## monoclinic HfO2:La (P21/c), 12.5% cation-site substitution, compensating V_O on 3.12% of the O sites, dopants filling adjacent cation planes plane by plane normal to the polar-phase a axis, no applied stress or strain, modeled with a Hf28La4O62 cell
HSE06 on r2SCAN+rVV10 geometries results
remark: not checked against measurements
E_HOMO − E_HOMO(polar Pca2_1 phase), anion-aligned: 0.03 eV
E_CBM − E_CBM(polar Pca21 phase), aligned at the anions: -0.26 eV

## P42/nmc ZrO2 with Se replacing 3.12% of the anions, no applied stress or strain, modeled with a Zr32O62Se2 cell
HSE06 on r2SCAN+rVV10 geometries results
remark: not checked against measurements; the tetragonal cell is distorted, and is tetragonal only on average
E_HOMO − E_HOMO(polar Pca2_1 phase), anion-aligned: -0.18 eV
E_CBM − E_CBM(polar Pca21 phase), aligned at the anions: 0.10 eV

## antipolar orthorhombic (Pbca) HfO2 with Mg on 6.25% of the cation sites and Ta on 12.5% of the cation sites, stress-free, one quasi-random Hf26Ta4Mg2O64 cell
HSE06 on r2SCAN+rVV10 geometries results
remark: not checked against measurements
E_HOMO − E_HOMO(polar Pca2_1 phase), anion-aligned: 0.11 eV
E_CBM − E_CBM(polar Pca21 phase), aligned at the anions: -0.16 eV

## ZrO2 in the tetragonal P42/nmc structure with La replacing 6.25% of the cations and Cl replacing 3.12% of the anions, fully relaxed Zr30La2O62Cl2 supercell, one special quasi-random structure
HSE06 on r2SCAN+rVV10 geometries results
remark: not checked against measurements; the tetragonal cell is distorted, and is tetragonal only on average
E_HOMO − E_HOMO(polar Pca2_1 phase), anion-aligned: 0.12 eV
E_CBM − E_CBM(polar Pca21 phase), aligned at the anions: 0.05 eV

## antipolar orthorhombic (Pbca) Hf0.5Zr0.5O2 with Y on 3.12% of the cation sites and F on 1.56% of the anion sites, stress-free, one quasi-random Zr16Hf15YO63F cell
HSE06 on r2SCAN+rVV10 geometries results
remark: not checked against measurements
E_HOMO − E_HOMO(polar Pca2_1 phase), anion-aligned: -0.12 eV
E_CBM − E_CBM(polar Pca21 phase), aligned at the anions: -0.16 eV

## t-phase HfO2 (space group P42/nmc) with 6.25 cation% Ca and 12.5 cation% Ta, fully relaxed Hf26Ta4Ca2O64 supercell, one special quasi-random structure
HSE06 on r2SCAN+rVV10 geometries results
remark: not checked against measurements; the tetragonal cell is distorted, and is tetragonal only on average
E_HOMO − E_HOMO(polar Pca2_1 phase), anion-aligned: -0.28 eV
E_CBM − E_CBM(polar Pca21 phase), aligned at the anions: 0.24 eV

## P21/c HfO2 with 18.8% of the cations replaced by Ho, charge-balanced by O vacancies at 4.69% site concentration, fully relaxed Hf26Ho6O61 supercell, one special quasi-random structure
HSE06 on r2SCAN+rVV10 geometries results
remark: not checked against measurements; the polar phase is strongly distorted; 4f levels left out
E_HOMO − E_HOMO(polar Pca2_1 phase), anion-aligned: -0.05 eV
E_CBM − E_CBM(polar Pca21 phase), aligned at the anions: -0.20 eV

## monoclinic-phase HfO2 (P21/c) with 1.56% of anion sites occupied by Se, no applied stress or strain, modeled with a Hf32O63Se cell
HSE06 on r2SCAN+rVV10 geometries results
remark: not checked against measurements
E_HOMO − E_HOMO(polar Pca2_1 phase), anion-aligned: 0.01 eV
E_CBM − E_CBM(polar Pca21 phase), aligned at the anions: -0.23 eV

## HfO2:Ba,Mo (3.12 and 3.12 cat%, respectively) in the monoclinic P21/c phase, fully relaxed Hf30BaMoO64 supercell, one special quasi-random structure
HSE06 on r2SCAN+rVV10 geometries results
remark: not checked against measurements
E_HOMO − E_HOMO(polar Pca2_1 phase), anion-aligned: 0.06 eV
E_CBM − E_CBM(polar Pca21 phase), aligned at the anions: -0.16 eV

## P21/c HfO2 with 6.25% of the cations replaced by K, charge-balanced by O vacancies at 4.69% site concentration, fully relaxed Hf30K2O61 supercell, one special quasi-random structure
HSE06 on r2SCAN+rVV10 geometries results
remark: not checked against measurements; the polar phase is strongly distorted
E_HOMO − E_HOMO(polar Pca2_1 phase), anion-aligned: -0.27 eV
E_CBM − E_CBM(polar Pca21 phase), aligned at the anions: -0.53 eV

## ZrO2 in the tetragonal P42/nmc structure with Al replacing 6.25% of the cations and Cl replacing 3.12% of the anions, fully relaxed Zr30Al2O62Cl2 supercell, one special quasi-random structure
HSE06 on r2SCAN+rVV10 geometries results
remark: not checked against measurements
E_HOMO − E_HOMO(polar Pca2_1 phase), anion-aligned: -0.05 eV
E_CBM − E_CBM(polar Pca21 phase), aligned at the anions: 0.05 eV

## tetragonal (P42/nmc) HfO2 with Se on 3.12% of the anion sites, stress-free, Hf32O62Se2 cell
HSE06 on r2SCAN+rVV10 geometries results
remark: not checked against measurements; the tetragonal cell is distorted, and is tetragonal only on average
E_HOMO − E_HOMO(polar Pca2_1 phase), anion-aligned: -0.47 eV
E_CBM − E_CBM(polar Pca21 phase), aligned at the anions: 0.01 eV

## non-polar orthorhombic (Pbcn) HfO2 with La on 6.25% of the cation sites, compensating vacancies on 1.56% of the O sites and uncompensated vacancies on 1.56% of the O sites, stress-free, one quasi-random Hf30La2O62 cell
HSE06 on r2SCAN+rVV10 geometries results
remark: not checked against measurements
E_HOMO − E_HOMO(polar Pca2_1 phase), anion-aligned: -1.42 eV
E_CBM − E_CBM(polar Pca21 phase), aligned at the anions: -0.41 eV

## P42/nmc-phase ZrO2 with 3.12% La and 3.12% Sc cation substitution, compensated by vacancies on 1.56% of the O sites, fully relaxed Zr30LaScO63 supercell, one special quasi-random structure
HSE06 on r2SCAN+rVV10 geometries results
remark: not checked against measurements
E_HOMO − E_HOMO(polar Pca2_1 phase), anion-aligned: -0.08 eV
E_CBM − E_CBM(polar Pca21 phase), aligned at the anions: 0.63 eV

## ZrO2 in the tetragonal P42/nmc structure with La replacing 3.12% of the cations and Cl replacing 1.56% of the anions, fully relaxed Zr31LaO63Cl supercell, one special quasi-random structure
HSE06 on r2SCAN+rVV10 geometries results
remark: not checked against measurements
E_HOMO − E_HOMO(polar Pca2_1 phase), anion-aligned: -0.11 eV
E_CBM − E_CBM(polar Pca21 phase), aligned at the anions: 0.23 eV

## t-phase HfO2 (space group P42/nmc) with 3.12 cation% Al and 3.12 cation% V, fully relaxed Hf30AlVO64 supercell, one special quasi-random structure
HSE06 on r2SCAN+rVV10 geometries results
remark: not checked against measurements; the tetragonal cell is distorted, and is tetragonal only on average
E_HOMO − E_HOMO(polar Pca2_1 phase), anion-aligned: -0.11 eV
E_CBM − E_CBM(polar Pca21 phase), aligned at the anions: 0.55 eV

## antipolar orthorhombic (Pbca) HfO2 with Sr on 3.12% of the cation sites, compensating vacancies on 1.56% of the O sites and uncompensated vacancies on 3.12% of the O sites, stress-free, one quasi-random Hf31SrO61 cell
HSE06 on r2SCAN+rVV10 geometries results
remark: not checked against measurements
E_HOMO − E_HOMO(polar Pca2_1 phase), anion-aligned: 0.50 eV
E_CBM − E_CBM(polar Pca21 phase), aligned at the anions: -0.41 eV

## non-polar orthorhombic (Pbcn) HfO2 with N on 1.56% of the anion sites and F on 1.56% of the anion sites, no applied stress or strain, modeled with a Hf32O62NF cell
HSE06 on r2SCAN+rVV10 geometries results
remark: not checked against measurements
E_HOMO − E_HOMO(polar Pca2_1 phase), anion-aligned: 0.21 eV
E_CBM − E_CBM(polar Pca21 phase), aligned at the anions: 0.03 eV